Within RPBE on r2SCAN geometries, a substitutional Ir impurity at the Si site in NiSi2 (nickel silicide) in Fm-3m (rich limits set by the pure elements or spontaneous vacancies, ignoring other compounds) (remark: not checked against measurements; may not be converged with the cell's size) is found to have a solution energy (Ni-rich, Ir from bulk Ir) of -0.90 eV and a solution energy (Si-rich, Ir from bulk Ir) of -0.43 eV. vacancy-compensated Sc-doped HfO2 in the antipolar Pbca structure, 6.25% Sc on cation sites, 1.56% V_O on O sites (clamped to the polar phase's (111) plane at +2% biaxial strain, in its own lowest orientation, one quasi-random Hf30Sc2O63 cell) was studied in LDA (remark: not checked against measurements), where its shortest edge of the pseudocubic cell equals 5.005 Å, its middle edge of the pseudocubic cell equals 5.041 Å and its longest edge of the pseudocubic cell equals 5.223 Å. Within HSE06 on r2SCAN geometries, an O atom (bonded to 2 Ga and 1 Zn; 3.20 Å from the defect) at an O vacancy (charge 0; the missing O was bonded to 4 Zn; nearest metals Zn at 1.6 Å, Zn at 1.8 Å, Zn at 1.8 Å, Zn at 2.9 Å and Zn at 3.1 Å) in amorphous mixed oxide of indium, gallium and zinc in the atomic proportions 1:3:6 (remark: such values missed their lab check; a learned potential made the glass) is found to have a quadrupole coupling C_Q of ¹⁷O of 6.12 MHz. The band of the symmetric Pt-C stretch of CH3 bonded to Pt (one mode per cell) at the reacting site after the step Pt(MeCp)Me3 → Pt(MeCp)Me2* + Me* on clean Ir(111) surface (1.0 nm² cell) was studied in r2SCAN+rVV10 (remark: such values missed their lab check in r2SCAN+rVV10; other bonds also changed, which the equation doesn't show; the product may have lower forms), where its harmonic wavenumber equals 525 cm-1 and its harmonic wavenumber with D in place of H equals 484 cm-1. An In atom (bonded to 5 O; to 6 O without the defect; 2.44 Å from the defect) at an O vacancy with one H 2.1 Å away (charge -1; as H on metal; the missing O was bonded to 1 In, 1 Ga and 1 Zn; the metals nearest to the vacant site are Zn at 1.5 Å, Ga at 1.6 Å, In at 2.4 Å, Ga at 3.1 Å and Zn at 3.3 Å) in amorphous mixed oxide of indium, gallium and zinc in the atomic proportions 1:3:2 was studied in HSE06 on r2SCAN geometries (remark: such values missed their lab check, which had only other elements; a learned potential made the glass; the structure isn't a minimum in HSE06; metals trap two of the electrons, and in HSE06 such forms are almost never as stable as charge +1), where its quadrupole coupling C_Q of ¹¹⁵In equals -215 MHz. A Ga atom (neighbours O at 1.87, 1.93, 1.98 and 2.10 Å; H at 1.54 Å; nearest metal Ga at 2.89 Å; 1.54 Å from the defect) at an O vacancy holding one H (charge -1; as H on metal; the missing O was bonded to 3 Ga; nearest metals Ga at 1.6 Å, Ga at 1.7 Å, Ga at 2.2 Å, Ga at 3.2 Å and Ga at 3.3 Å) in non-crystalline Ga-Zn oxide of metal composition Ga:Zn = 5:1 was studied in HSE06 ΔSCF on r2SCAN geometries (remark: not checked against measurements; a learned potential made the glass; metals trap two of the electrons; without the cell's charged background, about 0.2 eV higher per unit of positive charge), where its core-level Ga 2p binding-energy shift (relative to its element's mean in the defect-free film) equals -0.17 eV. Within RPBE//rev-vdW-DF2, CH3OH on Cl/Mo(110) at an Cl precoverage of 8.9 atoms/nm² (1.12 nm² cell) (remark: the same calculation in rev-vdW-DF2 missed its lab check on clean surfaces; it binds differently on the clean surface) is found to have a change in adsorption energy from the clean surface (positive if weaker) of 0.40 eV. the splitting of surface-bound H2O2 into surface-bound OOH and H on the rhodium (111) surface already carrying 1.9 cyclopentadienyl ligands per square nanometer (1.57 nm² cell) was studied in rev-vdW-DF2 (remark: a reactant or product has no intact minimum; further bonds break past the saddle), where its O-H distance in the transition state (breaking bond) equals 1.48 Å, its magnitude of the transition state's imaginary frequency (rigid slab) equals 631 cm-1, its net Bader charge on the adsorbate in the transition state equals -0.36 e and its zero-point correction to the forward barrier equals -0.20 eV. O interstitial near the amorphous Al2O3/amorphous SiO2 interface (2.0 Å into the amorphous Al2O3 from interface 1, bonded to 1 Al + 1 O at charge +1, bonded to 3 Al at charge -2) was studied in HSE06 (remark: one site in one model; includes a wider rearrangement of the stack; not converged with the cell's size; its depth differs with its charge; this method missed its lab check; includes rebonding), where its mass-weighted displacement ΔQ between the charge states (0/-2) equals 18.3 amu^½ Å. Within r²SCAN, a free-standing 0.92 nm diameter [100] nanowire of HfSi2 in Cmcm (15 atoms per repeat, as Hf5Si10, 300 K, current along the wire) (remark: not checked against measurements; partly reconstructed from the ideal cut; magnetic here, unlike the bulk, perhaps spuriously; its moments gain little, and may vanish with more k-points) is found to have a ballistic conductance of 2.02 G₀, a ballistic conductance per cross-sectional area of 0.237 ×10¹⁵ S/m², a ratio to the bulk's ballistic conductance per area of 0.647, a ratio to the bulk's conductivity (at the same constant relaxation time) of 0.388 and a share of the ballistic conductance in the majority spin channel of 46 %. Within HSE06 ΔSCF on r2SCAN+rVV10 geometries, a Si atom (in Cl5Si2; bonded to 2 Cl and Si, and to 3 O of the surface) of the adsorbed product of the step O-H* + Si2Cl6 → O-Si(SiCl3)Cl2* + HCl (SiCl3 = trichlorosilyl) on OH-terminated m-HfO2(001) (7.6 bridging OH nm⁻²) (coverage 0.95 per nm²) (remark: its lab check passed, but had no case like this; the product may have lower forms) is found to have a core-level Si 2p3/2 binding energy (from the vacuum level of the adsorbate-free surface, calibrated to one measured line) of 107.34 eV. Ru diffusion via vacancies in Sc-Al compound ScAl in Pm-3m (on Al's site, paired with a vacancy of Al) was studied in PBEsol on r2SCAN geometries (remark: not checked against measurements), where its solute-vacancy binding energy (positive if they attract) equals 0.14 eV.